Simulation summary

[HSE] SrAg2Te2 (P-3m1): calculated minimum direct band gap = 1.722 eV